Calculations on a neutral In-on-Ga antisite in InGaSe2 (space group P-6m2) (32-atom cell) with PBE+D3(BJ) yield a mean outward shift of the defect site's first shell of neighbours of 0.133 Å and a largest shift of a host atom of 0.155 Å.